{"compound": "CaAgTeF", "space_group": "No. 129", "system": "uniaxial strain ∥ [001]: -1%", "method": "DFT-PBEsol", "remark": "doubtful", "orientationally averaged effective hole mass (harmonic average) [m0]": 0.420}
{"compound": "LaPdInGa2", "space_group": "Imm2", "system": "+4.5% biaxial strain in the (100) plane, other dimensions held", "method": "SevenNet-l3i5 (machine-learned potential)", "strain-induced change in total energy [meV per atom]": 42.84, "average of the two in-plane principal stresses (tension taken as positive) [GPa]": 6.166}
{"compound": "Mg5Ru4In", "space_group": "P4/mmm", "method": "PET-OMat-S (machine-learned potential)", "elastic tensor component C44 [GPa]": 54.55, "Poisson's ratio from the Hill-averaged bulk and shear moduli": 0.291}
{"compound": "Ag3AuHg2O8", "space_group": "No. 2", "method": "MACE-MPA-0 (machine-learned potential)", "ΔEf [eV/atom]": -0.2}